We ran r²SCAN on PtGaSi (F-43m) and found that its wavelength at the reflectance minimum is 440 nm and its R at the reflectance dip is 38 %.

We ran r²SCAN on GaGe2Si (I-42d) and found that its wavelength at the reflectance minimum is 590 nm and its R at the reflectance dip is 15 %.